Relaxed structures from a DFT study of a Si vacancy near the interface of HfO2/SiO2 on Si(001)

They can include metastable forms and reference structures, such as a clean host or a free molecule. Learned potentials proposed many of the starting structures, and made any amorphous part.

A periodic cell (H8Hf66O260Si243, charge +1, net moment 1 μB), relaxed in HSE06:
577
Lattice="10.8885 10.8885 0 -10.8885 10.8885 0 1.0762 -0.3654 37.9438" pbc="T T T"
O -2.562 8.131 0.229
O -8.027 13.636 0.175
O 2.856 13.633 0.177
O -2.562 19.017 0.23
Si -1.416 9.28 0.266
Si -6.848 14.757 0.295
Si 4.037 14.754 0.288
Si -1.418 20.169 0.263
Si 1.603 1.752 0.438
Si 2.014 7.065 0.373
Si 4.109 9.406 0.431
Si 1.598 12.63 0.425
Si 2.021 17.98 0.374
Si -3.673 6.986 0.506
Si -6.775 9.44 0.461
Si -3.682 17.876 0.501
Si -1.692 3.598 0.634
Si -3.387 12.698 0.59
Si 7.522 12.706 0.579
Si -1.722 14.481 0.634
Si 0.253 8.16 1.549
Si 0.254 19.058 1.547
Si 2.834 10.958 1.628
Si 3.037 5.48 1.726
Si -5.251 8.207 1.748
Si -2.404 10.917 1.715
Si 8.497 10.923 1.714
Si -8.05 10.995 1.676
Si -5.217 13.691 1.68
Si 5.684 13.688 1.659
Si 3.033 16.372 1.711
Si -2.558 5.406 1.823
Si 5.64 8.211 1.751
Si -2.588 16.293 1.823
Si 0.118 2.787 1.879
Si 0.099 13.667 1.855
Si -1.079 6.819 3.02
Si 1.529 9.548 3
Si -9.354 9.553 3.007
Si -3.861 9.592 3.041
Si 7.048 9.587 3.041
Si -6.62 12.345 3.05
Si 4.283 12.282 2.972
Si -1.085 17.696 2.988
Si 1.576 4.191 3.093
Si -6.542 6.813 3.125
Si 4.345 6.824 3.134
Si 1.567 15.06 3.056
Si -1.094 1.307 3.195
Si -3.955 4.122 3.16
Si -1.108 12.198 3.189
Si -3.98 15.018 3.182
Si -2.53 2.722 4.434
Si -7.973 8.201 4.382
Si -2.5 8.178 4.36
Si 2.913 8.208 4.391
Si -5.263 10.936 4.388
Si 5.647 10.932 4.373
Si -2.545 13.612 4.435
Si 2.931 13.634 4.366
Si 0.222 16.386 4.431
Si -2.452 19.081 4.354
Si 2.944 2.858 4.486
Si -5.248 5.473 4.532
Si 0.243 5.511 4.477
Si 0.247 10.846 4.487
Si -10.611 10.867 4.5
Si 5.637 5.506 4.565
Si 4.295 9.556 5.746
Si 1.619 1.409 5.801
Si -1.151 4.109 5.773
Si -3.837 6.841 5.796
Si 1.586 6.894 5.835
Si -1.192 9.526 5.77
Si -6.604 9.554 5.757
Si -3.926 12.282 5.776
Si 1.609 12.258 5.771
Si 6.992 12.261 5.772
Si -1.143 14.981 5.758
Si 4.252 14.969 5.792
Si -3.799 17.747 5.783
Si 1.578 17.735 5.771
Si -1.129 20.405 5.788
Si 4.237 4.279 5.98
Si 0.23 2.767 7.132
Si -5.236 8.191 7.127
Si 0.142 8.18 7.136
Si 5.732 8.248 7.078
Si -2.557 10.9 7.104
Si 2.949 10.894 7.142
Si 8.394 10.91 7.094
Si -5.281 13.643 7.141
Si 0.219 13.611 7.117
Si 5.632 13.611 7.126
Si -2.467 16.358 7.141
Si 2.911 16.356 7.125
Si -2.512 5.447 7.155
Si -7.937 10.916 7.155
Si 0.222 19.054 7.151
Si 2.922 5.759 7.438
Si 1.579 9.469 8.442
Si -1.157 12.221 8.444
Si -3.844 14.95 8.442
Si -1.155 1.384 8.47
Si -3.901 4.073 8.485
Si 1.557 4.169 8.517
Si -6.596 6.804 8.478
Si -1.165 6.799 8.528
Si -9.311 9.532 8.49
Si -3.873 9.542 8.491
Si 7.056 9.563 8.479
Si 4.312 12.249 8.502
Si -6.579 12.271 8.524
Si 1.568 14.989 8.474
Si -1.118 17.692 8.523
Si 2.944 7.873 9.57
Si 2.926 2.773 9.82
Si -7.936 8.175 9.844
Si 8.393 8.182 9.842
Si 0.181 10.819 9.804
Si 5.673 10.865 9.838
Si 11.056 10.866 9.812
Si 8.314 13.564 9.84
Si 2.953 13.65 9.819
Si 5.637 16.322 9.847
Si 0.136 5.401 9.902
Si -2.543 8.162 9.866
Si -5.206 10.903 9.858
Si -2.512 13.562 9.862
Si 0.226 16.32 9.87
Si -5.052 16.131 10.034
Si 4.328 9.337 10.998
Si 1.568 12.221 11.034
Si 1.549 1.368 11.07
Si -1.262 4.044 11.204
Si -3.918 6.799 11.21
Si 1.571 6.768 11.153
Si 7.007 6.853 11.203
Si -6.54 9.525 11.189
Si -1.188 9.512 11.238
Si -1.176 14.95 11.175
Si 1.593 17.699 11.203
Si 4.268 4.063 11.288
Si 9.711 9.534 11.251
Si -3.864 12.223 11.27
Si 6.996 12.204 11.266
Si 4.309 14.974 11.252
Si 2.963 10.831 12.272
Si 0.149 2.633 12.422
Si -7.932 10.958 12.39
Si 0.191 13.499 12.412
Si 0.221 8.14 12.533
Si -2.548 16.298 12.549
Si -2.589 5.435 12.573
Si 2.936 5.506 12.595
Si -5.217 8.168 12.62
Si 5.644 8.153 12.597
Si 5.658 13.584 12.633
Si 2.966 16.389 12.589
Si 0.221 19.048 12.556
Si -2.561 10.82 12.678
Si 8.317 10.828 12.676
Si -5.204 13.578 12.659
Si 1.512 4.019 13.689
Si -9.228 9.588 13.734
Si 1.663 9.562 13.701
Si 1.534 14.907 13.679
Si 4.246 12.114 13.821
Si -1.165 6.789 13.893
Si -6.625 12.178 13.923
Si -1.107 12.183 13.895
Si 9.769 12.185 13.914
Si -1.169 17.689 13.891
Si -6.643 6.91 14.035
Si 4.236 6.896 14.03
Si -3.888 14.989 14.007
Si 6.979 14.974 14.022
Si -3.889 9.457 14.137
Si 6.986 9.453 14.113
Si 0.028 5.16 15.047
Si 2.616 13.356 15.015
Si 0.035 16.04 15.024
Si 0.549 0.166 15.15
Si 2.608 2.506 15.054
Si 0.554 11.037 15.122
Si -2.182 2.94 15.173
Si -7.615 8.763 15.208
Si 3.27 8.756 15.195
Si -5.79 10.382 15.22
Si 5.084 10.379 15.188
Si -2.166 13.825 15.161
Si 5.839 5.745 15.298
Si -5.047 5.75 15.3
Si -2.644 7.822 15.444
Si 8.233 7.82 15.438
O 1.548 1.382 15.574
O -1.068 4.063 15.631
O 1.544 12.253 15.555
O -1.059 14.949 15.623
O -3.817 6.733 15.725
O 7.055 6.739 15.727
H 0.812 5.784 16.133
H 0.806 16.691 16.104
O 3.029 3.321 16.389
O 3.067 14.151 16.358
O 0.319 10.213 16.517
O -2.725 13.06 16.486
O 8.174 13.053 16.505
O 0.314 21.127 16.549
H -5.509 10.818 16.617
H 5.362 10.845 16.575
O 5.111 5.389 16.704
O 2.496 8.64 16.662
O 5.106 16.307 16.71
O 2.494 19.543 16.674
O -1.979 8.077 16.927
O -1.977 18.959 16.916
Si 1.287 9.347 17.513
Si 1.287 20.248 17.527
O 6.478 14.445 17.841
Si 2.575 3.377 17.943
Si 2.585 14.244 17.907
O -4.416 14.425 17.859
O -0.857 5.911 17.975
Si -3.031 13.597 17.986
Si 7.853 13.605 17.995
O 1.069 14.862 18.022
O -0.843 16.797 17.965
O 1.06 3.985 18.067
Si 5.311 4.63 18.111
Si 5.309 15.526 18.103
Si -1.101 7.498 18.18
O 0.338 8.234 18.191
Si -1.098 18.383 18.172
O 0.337 19.126 18.193
O -1.665 14.362 18.445
O -1.672 3.476 18.469
O -8.236 12.781 18.547
O 2.648 12.769 18.532
O 3.823 4.193 18.609
Si -0.396 4.495 18.639
O 3.82 15.069 18.582
Si -0.382 15.373 18.615
O -8.93 10.259 18.686
O 1.955 10.254 18.669
O -3.433 12.393 18.955
O 7.427 12.413 18.97
O -4.96 5.547 19.287
O 5.944 5.549 19.28
Si -8.832 11.65 19.518
Si 2.052 11.642 19.507
O -1.868 7.754 19.61
O -1.87 18.634 19.601
O 0.556 1.269 19.888
O 0.55 12.148 19.876
O -4.236 10.084 19.968
O 6.652 10.086 19.969
O -0.187 4.736 20.207
Si -3.367 11.44 20.247
Si 7.518 11.445 20.248
O -0.172 15.601 20.186
O -1.774 11.152 20.438
O 9.115 11.162 20.419
Si -4.518 5.19 20.807
Si -4.51 16.078 20.802
O -7.962 11.49 20.86
O 2.921 11.487 20.85
Si -0.515 1.039 21.05
Si -0.509 11.923 21.049
O -3.077 4.537 21.083
O -3.069 15.425 21.077
Si -1.696 7.994 21.211
Si -1.69 18.88 21.201
Hf -4.902 8.808 21.298
Hf 5.99 8.809 21.3
O -5.618 15.061 21.438
O 5.266 15.056 21.442
O -4.524 6.667 21.492
O 6.371 6.667 21.488
O -0.534 8.95 21.601
O -3.827 12.106 21.633
O 7.07 12.101 21.643
O -0.526 19.837 21.583
O 3.243 5.775 21.67
O 3.244 16.663 21.671
Hf -1.187 4.472 21.827
Hf -1.173 15.362 21.812
O -0.867 2.423 21.889
O -6.746 8.244 21.875
O 4.145 8.242 21.864
O -0.861 13.31 21.886
O -3.042 8.566 22.024
O 7.855 8.564 22.019
O -1.575 17.468 22.047
O -1.583 6.582 22.056
O 1.553 7.719 22.149
O 2.847 3.165 22.174
Si 3.881 4.386 22.2
O 2.842 14.052 22.172
Si 3.877 15.273 22.2
O 1.55 18.604 22.151
O 0.143 11.175 22.33
O 11.013 11.172 22.334
Si 3.013 7.206 22.368
Si 3.011 18.092 22.372
O -5.483 10.273 22.576
O 5.407 10.272 22.579
Hf -7.758 11.941 22.777
Hf 3.128 11.94 22.768
O 0.379 4.817 23.146
Hf 0.692 9.247 23.125
O 0.383 15.704 23.141
Hf 0.688 20.135 23.121
Hf -3.319 6.65 23.321
O -8.307 9.975 23.277
O 2.589 9.976 23.276
Hf -3.313 17.536 23.314
Hf 6.571 11.75 23.531
Hf -4.317 11.751 23.526
O -6.003 12.842 23.573
O 4.881 12.837 23.572
O 1.572 1.834 23.711
O 1.578 12.72 23.717
O -4.427 5.027 23.827
O -4.423 15.916 23.825
O 3.834 4.62 23.852
O -2.043 4.881 23.941
Hf -0.459 12.446 23.947
O 3.831 15.505 23.853
O -2.039 15.767 23.934
Hf -0.462 1.557 23.95
O 3.347 7.232 24.04
O -5.016 7.625 24.038
O 5.877 7.626 24.031
O -2.489 12.887 23.999
O 8.397 12.89 24.005
O 3.343 18.117 24.044
Hf -6.455 9.211 24.126
Hf 4.436 9.212 24.129
Hf 1.835 3.844 24.175
Hf 1.834 14.731 24.177
Hf -0.472 6.047 24.728
O 0.566 7.844 24.658
O -0.253 10.629 24.734
O 10.634 10.628 24.736
Hf -0.471 16.934 24.725
O 0.564 18.732 24.656
O -2.17 7.453 24.778
O -2.169 18.34 24.774
O -4.678 10.171 24.895
O 6.212 10.17 24.898
Hf 5.038 5.938 24.989
Hf -3.394 14.513 25.014
Hf 7.49 14.514 25.018
Hf 5.034 16.824 24.992
O -7.186 11.237 25.062
O 3.704 11.233 25.068
O 0.11 3.078 25.259
O 0.109 13.966 25.257
O 1.368 5.5 25.452
O -4.319 12.583 25.526
O 6.565 12.583 25.528
O 1.367 16.388 25.451
Hf -6.357 13.095 25.707
Hf 4.527 13.093 25.706
O 2.706 3.02 25.889
O 2.704 13.91 25.893
O -5.31 14.914 25.93
O 5.575 14.913 25.933
Hf 2.149 7.331 26.01
O -7.189 8.79 26.023
O 3.702 8.788 26.026
Hf 2.146 18.22 26.01
O -4.199 6.287 26.331
O 6.69 6.289 26.329
O 3.748 6.043 26.507
O -2.284 9.783 26.518
O 8.603 9.783 26.518
O 3.745 16.932 26.51
O -1.109 6.013 26.604
O -1.108 16.902 26.602
Hf -2.593 7.597 26.78
Hf 8.297 7.596 26.778
Hf -0.366 10.445 26.79
Hf 10.522 10.445 26.791
Hf -4.066 10.661 26.754
Hf 6.821 10.659 26.759
O 1.452 0.79 26.862
O -2.912 3.771 26.913
O 1.276 9.137 26.872
Hf -7.875 10.487 26.91
Hf 3.014 10.485 26.913
O 1.453 11.678 26.863
O -2.91 14.659 26.91
O 1.274 20.025 26.872
O -0.964 1.473 27.048
O -0.963 12.361 27.048
Hf 0.931 2.727 27.161
Hf 0.931 13.615 27.163
O -6.204 11.803 27.346
O 4.683 11.806 27.349
O -4.386 8.842 27.565
O 6.503 8.84 27.567
Hf -4.384 4.937 27.901
Hf -4.383 15.824 27.897
O -0.918 7.949 28.018
O -0.917 18.837 28.017
O 1.933 6.914 28.065
O 1.93 17.802 28.065
O -0.509 3.931 28.205
O -3.636 12.045 28.183
O 7.253 12.046 28.184
O -0.509 14.819 28.204
O 2.237 3.8 28.321
O 2.236 14.689 28.324
Hf -2.023 13.403 28.382
Hf 8.866 13.403 28.383
Hf 3.373 5.485 28.493
O -2.868 6.192 28.547
O -5.984 14.585 28.471
O 4.903 14.589 28.476
Hf 3.372 16.374 28.496
O -2.867 17.079 28.545
Hf -0.935 5.876 28.745
Hf -0.935 16.765 28.744
O -5.677 6.418 28.849
O 5.212 6.415 28.848
O -8.119 9.73 28.871
O 2.769 9.729 28.875
O -0.271 10.343 28.871
O 10.618 10.343 28.872
Hf 0.828 8.527 28.976
Hf 0.828 19.416 28.975
Hf -5.299 12.784 29.206
Hf 5.588 12.787 29.205
O 0.918 1.885 29.367
Hf -5.121 8.355 29.395
Hf 5.768 8.352 29.396
O 0.917 12.774 29.367
O -3.595 14.372 29.413
O 7.293 14.373 29.414
O 5.396 10.501 29.65
O -5.493 10.504 29.652
O -7.164 12.414 29.905
O 3.725 12.414 29.907
O 0.17 6.955 30.113
O 0.169 17.845 30.113
Hf 2.352 2.99 30.207
Hf 2.351 13.877 30.209
O -1.629 12.771 30.27
O 9.261 12.772 30.271
O 2.888 5.125 30.378
O -3.514 8.242 30.387
O 7.376 8.237 30.385
O 2.888 16.013 30.381
Hf -7.291 10.384 30.525
Hf 3.601 10.383 30.526
Hf -0.001 11.389 30.585
Hf 10.889 11.39 30.585
O -1.347 4.656 30.772
O -1.345 15.544 30.771
O -6.476 8.503 30.901
O 4.415 8.503 30.905
O 0.905 9.374 30.884
O 0.911 20.264 30.883
O -5.033 13.393 31.252
O 5.855 13.392 31.251
Hf -2.963 14.144 31.401
Hf 7.926 14.145 31.402
O 1.94 0.866 31.616
O 1.94 11.752 31.611
O 1.068 3.703 31.674
O 1.068 14.59 31.677
Si 7.718 8.428 31.949
Si -0.301 4.509 31.982
Si -3.171 8.429 31.951
Si -0.301 15.397 31.983
O 3.517 3.41 32.063
O -3.81 4.934 32.109
Hf 0.275 7.879 32.14
O 3.516 14.297 32.066
O -3.812 15.823 32.104
Hf 0.278 18.768 32.138
O -1.712 7.866 32.203
O -1.711 18.755 32.202
O 2.405 7.231 32.265
O -3.418 9.97 32.343
O 7.471 9.97 32.339
O -1.006 11.002 32.285
O 9.883 11 32.284
O 2.407 18.118 32.263
Hf 2.522 5.206 32.462
Si -6.059 13.502 32.519
Si 4.83 13.499 32.517
Hf 2.523 16.094 32.465
O 0.359 5.83 32.619
O -3.064 12.617 32.647
O 7.825 12.616 32.645
O 0.361 16.718 32.619
O -7.674 9.859 32.703
O 3.21 9.857 32.705
O -4.372 7.606 32.769
O 6.517 7.606 32.768
Si -2.47 11.157 32.94
Si 8.418 11.155 32.936
O -6.643 12.029 32.896
O 4.245 12.025 32.89
O 4.74 5.973 32.959
Hf -6.822 7.975 32.959
Hf 4.064 7.973 32.964
Si -8.148 11.379 33.003
Si 2.738 11.378 32.998
O 4.741 16.861 32.963
O -1.094 3.606 33.105
Si -4.5 5.958 33.112
Si 6.387 5.958 33.108
O -1.097 14.496 33.105
O 0.301 8.72 33.94
O -5.463 14.21 33.862
O 5.43 14.202 33.859
O 0.302 19.609 33.938
O 1.927 0.793 34.33
O 1.92 11.686 34.32
O 2.445 5.23 34.426
O 2.449 16.127 34.43
O -3.693 5.859 34.529
O -3.694 16.747 34.524
O -2.614 10.979 34.565
O 8.275 10.976 34.562
Si -0.889 3.45 34.758
O 3.427 7.644 34.826
Si -0.892 14.341 34.759
O 3.426 18.547 34.82
O 0.63 2.89 35.12
O 0.629 13.785 35.119
O -1.249 4.919 35.317
O -1.619 7.47 35.272
O -2.082 13.41 35.287
O 8.806 13.41 35.283
O -1.252 15.81 35.316
O -1.62 18.36 35.267
O 3.491 2.537 35.362
Si 2.456 6.48 35.443
Si -0.126 8.146 35.373
O 3.492 13.421 35.356
Si -5.775 13.69 35.387
Si 5.115 13.684 35.384
Si 2.46 17.383 35.441
Si -0.127 19.037 35.37
Si 1.962 1.955 35.468
Si -2.397 6.069 35.495
O -4.68 12.475 35.529
O 6.212 12.471 35.535
Si 1.96 12.846 35.46
Si -2.4 16.96 35.49
Si 7.824 12.148 35.573
Si -3.069 12.151 35.574
O 0.952 7.005 35.748
O 0.954 17.899 35.75
O -0.08 9.228 36.619
O -5.448 14.69 36.639
O 5.435 14.688 36.633
O -0.086 20.118 36.616
O 1.879 1.263 36.934
O 2.882 5.917 36.912
O 1.877 12.147 36.921
O 2.904 16.835 36.909
O -3.015 6.006 36.998
O -3.023 16.903 36.991
O -2.75 11.703 37.085
O 8.16 11.697 37.08
H 5.834 9.616 37.168
H -5.06 9.661 37.197
H -0.127 3.664 37.254
H -0.176 14.558 37.251
O 4.102 7.91 37.908
O -6.802 7.964 37.93
